Computed values

## tetragonal Rb2CdF4 (I4/mmm)
HSE06 hybrid DFT results
theoretical direct band gap: 6.922 eV

## AlP3, film, in (10-11) orientation,, thickness ≈ 10 Å, In substituted for the outermost Al
HISS results
theoretical direct band gap: 1.915 eV

## wolframite-type scandium tantalate(110) surface, thickness t = 7.3 Å
DFT (PBEsol) results
theoretical direct band gap: 3.546 eV

## rhombohedral lithium antimonate(11-20) surface (R-3c), thickness t = 7.8 Å
HSE06 hybrid DFT results
theoretical direct band gap: 2.824 eV

## BiSF (Pnma), sheet, 1 layer
HISS+SOC results
theoretical direct band gap: 2.551 eV
hole effective mass (harmonic mean over directions): 3.639 mₑ

## tetragonal SrZn2As2 (I4/mmm)
HSE06 hybrid DFT results
theoretical direct band gap: 1.169 eV

## monoclinic Cd3ZnS3Se(010) surface (Cm), thickness t = 4.1 Å
HSE06 hybrid DFT results
theoretical direct band gap: 3.407 eV

## monoclinic MgCu2In2S5(010) surface (Cm), thickness t = 7.9 Å
HSE06 hybrid DFT results
theoretical direct band gap: 1.752 eV